With DD-RSH-CAM, we obtain for a substitutional Ir impurity at the Ga site in ordered Ga<sub>0.125</sub>Al<sub>0.875</sub>N in #8 (an ordered alloy) an emission width at 300 K (electron capture at charge +1) of 0.63 eV.

With HSE06, we obtain for a substitutional Fe impurity at the Zr site in ordered Hf<sub>0.5</sub>Zr<sub>0.5</sub>O<sub>2</sub> in #2 (an ordered alloy) (remark: this method missed its lab check on levels) an emission width at 300 K (hole capture at charge -2) of 0.66 eV.